| formula | space group | system | theory | remark | result |
|---|---|---|---|---|---|
| WGa<sub>3</sub>In<sub>3</sub>O<sub>12</sub> | R3, No. 146 | Ga<sub>In</sub><sup>×</sup>, 38 atoms per supercell | AK13 | - | calculated maximum gap around the Fermi energy 3.255 eV; calculated electronic gap between occupied and empty levels 3.255 eV |
| AlZnMn<sub>2</sub> | P4/mmm, No. 123 | - | PBEsol | - | speed of sound (shear waves, polycrystal) 3.454 km/s; Debye temperature from elastic constants 489.3 K |
| Ru<sub>2</sub>MnAs | P4/mmm, No. 123 | As<sub>Mn</sub><sup>×</sup>, 32-atom supercell, referenced to the pure elements | r2SCAN | - | energy of formation 0.94 eV |
| ordered Sn<sub>0.5</sub>Ge<sub>0.5</sub>Te | Pm, No. 6 | Pb<sub>Ge</sub> (site 2 of 2), substitution level 1/8 | PBEsol | - | energy of substitution -0.56 eV |
| ordered ScTa<sub>0.5</sub>Nb<sub>0.5</sub>Ge | - | (001)-oriented film, around 15 angstroms thick, outermost scandium swapped out for hafnium | PBEsol | - | electronic density of states near the Fermi level (within about 0.2 eV) 1.022 states/eV per atom |
| TiHf<sub>2</sub>S<sub>4</sub>Se<sub>2</sub> | P-3m1, No. 164 | - | rev-vdW-DF2 | - | ΔE<sub>f</sub> -1.49 eV/atom |
| AlMoTaTi | P4mm, No. 99 | (110) face, 4.6 Å thick film | r2SCAN+SOC | - | E<sub>vac</sub> − E<sub>F</sub> 4.93 eV |
| Pu2O3 | P-3m1 | - | PBEsol | - | magnetization M 2.00 Bohr magnetons per atom |
| YNiP | P63/mmc | neutral C interstitial, 36-atom cell | r2SCAN | - | electronic density of states near the Fermi level (within about 0.4 eV) 0.434 states/eV per atom |
| AlHg<sub>2</sub>KS<sub>4</sub> | I222, No. 23 | Vac<sub>K</sub><sup>×</sup>, 32-atom supercell, referenced to the pure elements | PBEsol+D3(BJ) | doubtful: it includes the strain energy of another functional's geometry | energy of formation 5.08 eV |
| Sn<sub>3</sub>VSSe<sub>7</sub> | Cm, No. 8 | atomically thin sheet, 1-layer slab | HSE06+D3(BJ) | - | magnetization M 0.08 Bohr magnetons per atom |
| K<sub>5</sub>H<sub>3</sub>F<sub>2</sub> | C2/m, No. 12 | (010) face, 7.7 Å thick film | r2SCAN | - | ionisation energy 3.60 eV |
| CdBaS<sub>2</sub> | Pnma, No. 62 | (001) face, 6.9 Å thick film | HSE06 | - | electron affinity 3.42 eV |
| MoW<sub>2</sub>Ge<sub>2</sub>Si<sub>4</sub> | I4mm, No. 107 | W<sub>Mo</sub><sup>×</sup>, 36 atoms per supercell | r2SCAN+SOC | - | electronic density of states near the Fermi level (within about 0.4 eV) 0.139 states/eV per atom |
| Fr<sub>2</sub>HCl | R-3m, No. 166 | - | PBEsol | without LO-TO splitting | highest phonon wavenumber at q = 0 (without LO–TO splitting) 532 cm-1 |
| ZrHf<sub>2</sub>S<sub>3</sub>Se<sub>3</sub> | R3, No. 146 | - | mTASK | - | calculated maximum gap around the Fermi energy 1.603 eV; calculated electronic gap between occupied and empty levels 1.603 eV |
| gamma-Mg<sub>2</sub>GeO<sub>4</sub> | - | Sn<sub>Ge</sub>, substitution level 1/8 | r2SCAN+D3(BJ)-ATM | - | energy of substitution 0.68 eV |
| W2Ir5Pt | Amm2 | - | PBEsol | - | electronic density of states near the Fermi level (within about 0.4 eV) 0.657 states/eV per atom |
| AuCuAgI<sub>4</sub> | C2, No. 5 | - | PBEsol | - | electronic density of states near the Fermi level (within about 0.4 eV) 0.653 states/eV per atom; mixing energy relative to AgCu<sub>2</sub>I<sub>4</sub> and AgAu<sub>2</sub>I<sub>4</sub> in the I-4 structure -2.678 meV per atom |
| BiInSe3 | Pnma | - | PBEsol | - | mean atomic volume 27.0 Å^3/atom |
| V<sub>5</sub>Ba<sub>5</sub>O<sub>14</sub> | P-3m1, No. 164 | C<sub>O</sub> (2-fold site), substitution level 1/14 | r2SCAN | - | energy of substitution 6.29 eV |
| ordered Sn<sub>0.5</sub>Ge<sub>0.5</sub> | Cm, No. 8 | Si<sub>Ge</sub> (site 4 of 4), substitution level 1/16 | PBEsol | - | electronic density of states near the Fermi level (within about 0.4 eV) 0.162 states/eV per atom |
| Ga<sub>4</sub>CuCo<sub>5</sub> | P4/mmm, No. 123 | (101) face, 11.1 Å thick film | r2SCAN+rVV10 | doubtful: it includes the strain energy of another functional's geometry | surface energy 2.27 J/m² |
| PtSeTe | C2/m, No. 12 | Vac<sub>Se</sub><sup>×</sup>, 36 atoms per supercell | r2SCAN | - | electronic density of states near the Fermi level (within about 0.4 eV) 0.346 states/eV per atom |
| Mg2SeS | P-4m2 | - | DD-PBE0 | - | calculated band gap E<sub>g</sub> 4.33 eV |
| TaV2SnS8 | P2/m | Ga substituting for V (site 2 of 2), 1 in 4 | HSE06+D3(BJ) | doubtful: it includes the strain energy of another functional's geometry | energy of substitution 2.29 eV |
| SnInAu<sub>2</sub> | Pmmn, No. 59 | (100) face, 6.4 Å thick film | PBEsol | - | E<sub>vac</sub> − E<sub>F</sub> 4.35 eV |
| CaCrMnP2 | I-4m2 | Sr substituting for Ca, 1 in 5 | PBEsol | - | a 3.836 angstrom; unit-cell edge length c 10.26 angstrom; mean dopant–neighbour distance over the 16 closest atoms 3.124 angstrom; change in average atomic volume 2.440 % |
| ordered PbS<sub>0.5</sub>Se<sub>0.5</sub> | P4/nmm, No. 129 | Se<sub>Pb</sub><sup>×</sup> (next to 5 S and 1 Se), 32-atom supercell, referenced to the pure elements | vdW-DF-cx | doubtful: it includes the strain energy of another functional's geometry | energy of formation 2.81 eV |
| Pt2Si | I4/mmm | Mn substituting for Si, 1 in 8 | r2SCAN-L | doubtful: it includes the strain energy of another functional's geometry | energy of substitution 1.04 eV |
| ordered In<sub>0.2</sub>Ga<sub>0.8</sub>P<sub>0.6</sub>As<sub>0.4</sub> | I-4m2, No. 119 | Se<sub>As</sub>, substitution level 1/6 | SevenNet-l3i5 (machine-learned potential) | - | energy of substitution -0.38 eV |
| ordered Mg<sub>0.125</sub>Zn<sub>0.875</sub>O | Cm, No. 8 | Vac<sub>Zn</sub><sup>×</sup> (site 3 of 7), 32 atoms per supercell | PBEsol | doubtful: the moment doesn't fit the electron count, so bands are partly filled on this k-mesh | net spin magnetic moment per cell 1.734 Bohr magnetons; max. atomic spin moment m<sub>s</sub> 0.319 Bohr magnetons |